DFT-HSE06 run on monoclinic ScIn₂Al₃N₆ (space group Cm, #8), neutral aluminum on the indium site (site 2 of 2), 36-atom supercell finished: calculated widest gap in the density of states around EF = 3.078 eV, calculated occupied-unoccupied gap = 3.078 eV
DSH run on triclinic AgTlSn₂Cl₆ (space group P1, #1), neutral vacant tin site (6-fold site), 30-atom supercell finished: calculated widest gap in the density of states around EF = 3.177 eV, calculated occupied-unoccupied gap = 3.177 eV
WC run on orthorhombic RbLiO (space group Pnma, #62) finished: calculated widest gap in the density of states around EF = 2.376 eV, calculated occupied-unoccupied gap = 2.376 eV
r2SCANh run on β-cristobalite SiO₂ (space group I4̄2d, #122), palladium atom occupying a silicon lattice site, substitution level 1/16 finished: calculated widest gap in the density of states around EF = 2.992 eV, calculated occupied-unoccupied gap = 2.144 eV, net spin magnetisation per cell = 2 μB, largest on-site spin moment = 0.950 μB [expt.: undoped SiO2 (amorphous, fused silica): band gap 8.7 eV]
r2SCAN0 run on γ-TeO₂, phosphorus atom occupying an oxygen lattice site (next to 1 Te), substitution level 1/16 finished: calculated widest gap in the density of states around EF = 2.713 eV, calculated occupied-unoccupied gap = 2.713 eV, net spin magnetisation per cell = 1 μB, largest on-site spin moment = 0.394 μB [expt.: undoped TeO2 (amorphous): optical gap 3.44 eV]
DFT-r2SCAN run on Ga5P3Se3 (space group Pm), I substituting for Se (3-fold site), 1 in 9 finished: calculated widest gap in the density of states around EF = 1.094 eV, calculated occupied-unoccupied gap = 0.000 eV
DFT-PBEsol run on scheelite-type BaMoO₄ (space group I4₁/a, #88), gold atom occupying a molybdenum lattice site, substitution level 1/4 finished: calculated widest gap in the density of states around EF = 1.997 eV, calculated occupied-unoccupied gap = 0.211 eV [expt.: undoped BaMoO4 (scheelite, I41/a): optical gap 4.3 eV (powder, solid-state synthesis at 900 C, crystallite size 154 nm, UV-Vis absorption)]
DFT-r2SCAN run on trigonal Sr₃SSe₂ (space group P3̄m1, #164), neutral vacant sulfur site, 24-atom supercell finished: calculated widest gap in the density of states around EF = 1.989 eV, calculated occupied-unoccupied gap = 0.443 eV
DFT-HSE06 run on CaWO4 (space group P2/c), neutral W vacancy, 24-atom cell finished: calculated widest gap in the density of states around EF = 4.298 eV, calculated occupied-unoccupied gap = 4.298 eV
DD-r2SCANH run on ZnMnSiO5 (space group P-1), neutral Si vacancy, 32-atom cell (remark: not the ground state; doubtful) finished: calculated widest gap in the density of states around EF = 1.515 eV, calculated occupied-unoccupied gap = 1.515 eV, net spin magnetisation per cell = 8 μB, largest on-site spin moment = 2.561 μB
evGW0@PBEsol run on trigonal Ge₆SSe₃Te₂ (space group P3m1, #156), neutral sulfur on the selenium site (site 2 of 3), 36-atom supercell finished: calculated widest gap in the density of states around EF = 0.447 eV, calculated occupied-unoccupied gap = 0.447 eV
GW (G0W0 from r2SCAN) run on orthorhombic CsAlCl₄ (space group Pnma, #62) finished: calculated widest gap in the density of states around EF = 8.599 eV, calculated occupied-unoccupied gap = 8.599 eV
DFT-HSE06 run on monoclinic Li₅CuO₄ (space group C2/m, #12), cadmium atom occupying a copper lattice site, substitution level 1/7 finished: calculated widest gap in the density of states around EF = 1.707 eV, calculated occupied-unoccupied gap = 1.707 eV, net spin magnetisation per cell = 1 μB, largest on-site spin moment = 0.204 μB
DFT-r2SCAN run on Sr3ZnPtO6 (space group R-3c) finished: calculated widest gap in the density of states around EF = 3.094 eV, calculated occupied-unoccupied gap = 3.094 eV
DFT-PBEsol run on FrK2NbO4 (space group I-42m) finished: calculated widest gap in the density of states around EF = 3.688 eV, calculated occupied-unoccupied gap = 3.688 eV
r2SCAN+rVV10 run on rhombohedral PtN₂O₂ (space group R3̄m, #166), silver atom occupying a platinum lattice site, substitution level 1/7 finished: calculated widest gap in the density of states around EF = 0.812 eV, calculated occupied-unoccupied gap = 0.000 eV